[DFT (LDA)] 1T-FeCl2 (space group P-3m1), sheet, 1 layer: work function φ = 5.35 eV